Computed values

## amorphous SiO2 with 4.1 OH per nm², reaction O-[C3H9Si]* + GaMe3 → O-GaMe2* + [C3H9Si]Me (GaMe3 = trimethylgallium) at a full inhibitor layer of (dimethylamino)trimethylsilane (bound by SiMe3(NMe2) + H* → SiC3H9* + C2H7N; 2.8 per nm²), less one molecule per cell,, 1.45 nm² cell
r2SCAN+rVV10 results
remark: not checked against measurements; one patch of a glass that a learned potential made; the slab has a lower form
apparent barrier (transition state vs. separated reactants): 1.53 eV
activation energy from the adsorbed state: 2.18 eV

## amorphous HfO2 with 6.7 OH per nm², reaction O-H* + MoCl5 → O-MoCl4* + HCl at a full inhibitor layer of trimethoxy(propyl)silane (bound by Si(nPr)(OMe)3 + H* → SiC5H13O2* + CH4O; 2.5 per nm²), 1.19 nm² cell, gas at 10 Pa
transition-state theory on HSE06-D3(BJ)//r2SCAN+rVV10 results
remark: not checked against measurements; from a constrained structure, not a true saddle; its electronic state is in doubt; one patch of a glass that a learned potential made; other bonds change too; the true top may be higher; with estimated vibrations
log₁₀ of the net reaction rate per surface site (s⁻¹) at 250 °C, side reactions ignored: -12.3
log₁₀ of the net reaction rate per surface site (s⁻¹) at 400 °C, side reactions ignored: -10.0
log₁₀ of the net reaction rate per surface site (s⁻¹) at 550 °C, side reactions ignored: -8.5

## W(110) (clean surface), reaction [C6H12BO2]* + MoCl5 → Cl* + [C6H12BO2]MoCl4* at a full inhibitor layer of pinacolborane (bound by HBpin → BC6H12O2* + ½ H2; 2.7 per nm²), 1.48 nm² periodic slab, gas held at 10 Pa
transition-state theory on rev-vdW-DF2//r2SCAN+rVV10 results
remark: not checked against measurements; each molecule is taken to wait as the bound ion; from a constrained structure, not a true saddle; the adsorbed precursor is ionized, so this holds only at about one per cell; the top may be a constrained point on the way into the layer; the top may be too high; with estimated vibrations
log10[k(400 °C)/s⁻¹] for the adsorbed precursor state reacting: -4.4

## pristine TiN(100), reaction [CHO2]* + Mo(CO)6 → [CHO2]Mo(CO)5* + CO at a full inhibitor layer of HCOOH (bound by HCOOH → CHO2* + ½ H2; 5.6 per nm²), 1.78 nm² periodic slab, gas held at 10 Pa
transition-state theory on rev-vdW-DF2//r2SCAN+rVV10 results
remark: not checked against measurements; from a constrained structure, not a true saddle; its electronic state is in doubt; with estimated vibrations
log₁₀ of the net reaction rate per surface site (s⁻¹) at 150 °C, side reactions ignored: -21.7
log₁₀ of the net reaction rate per surface site (s⁻¹) at 250 °C, side reactions ignored: -17.9
log₁₀ of the net reaction rate per surface site (s⁻¹) at 350 °C, side reactions ignored: -15.3

## amorphous Si3N4 with 4.3 NH2 and 4.3 NH per nm², tetrakis(dimethylamido)hafnium adsorbed on a full inhibitor layer of pinacolborane (bound by HBpin + H* → BC6H12O2* + H2; 1.7 per nm²), less one molecule per cell,, 1.16 nm² cell
rev-vdW-DF2//r2SCAN+rVV10 results
remark: not checked against measurements; crowded by its periodic images; one patch of a glass that a learned potential made; the slab has a lower form
molecular adsorption energy, E(surface + molecule) − E(surface) − E(molecule): -0.98 eV

## bare Cu(111), reaction HfCl4 → HfCl3* + Cl* at a full inhibitor layer of benzoic acid (bound by PhCOOH → C7H5O2* + ½ H2; 5.4 per nm²), less one molecule per cell,, 1.48 nm² cell
r2SCAN+rVV10 results
remark: the inhibitors move aside, over an unknown barrier
reacting Hf-Cl distance at the transition state: 3.16 angstrom
reacting Hf-Cu distance at the transition state: 2.89 angstrom
reacting Cl-Cu distance at the transition state: 2.40 angstrom

## bare Ru(0001), bis(1-dimethylamino-2-propoxo)copper adsorbed, 1.57 nm² cell
transition-state theory on optB88-vdW//r2SCAN+rVV10 results
remark: not checked against measurements; the adsorbed molecule has a nearly broken bond
Arrhenius E_des for intact molecular desorption at 250 °C: 4.13 eV
common logarithm of k_des in s⁻¹ for the molecularly adsorbed species leaving intact at 150 °C: -29.9
common logarithm of k_des in s⁻¹ for the molecularly adsorbed species leaving intact at 250 °C: -20.5
common logarithm of k_des in s⁻¹ for the molecularly adsorbed species leaving intact at 350 °C: -14.1
common logarithm of k_des in s⁻¹ for the molecularly adsorbed species leaving intact at 450 °C: -9.6

## (110)-oriented Mo with a (2×1) superstructure of O in threefold hollows (one O per two surface Mo atoms), reaction [C4H9S]* + HfCl4 → Cl* + [C4H9S]HfCl3* at a full inhibitor layer of butanethiol (bound by BuSH → C4H9S* + ½ H2; 5.0 per nm²), less one molecule per cell,, 1.82 nm² periodic slab, gas held at 10 Pa
transition-state theory on rev-vdW-DF2//r2SCAN+rVV10 results
remark: not checked against measurements; from a constrained structure, not a true saddle; the product can fall back, so it assumes a further step that takes 1 s; the reference layer relaxed to a lower form; the top may be a constrained point on the way into the layer; with estimated vibrations
log₁₀ of the net reaction rate per surface site (s⁻¹) at 150 °C, side reactions ignored: -1.7
log₁₀ of the net reaction rate per surface site (s⁻¹) at 250 °C, side reactions ignored: -2.4
log₁₀ of the net reaction rate per surface site (s⁻¹) at 350 °C, side reactions ignored: -4.2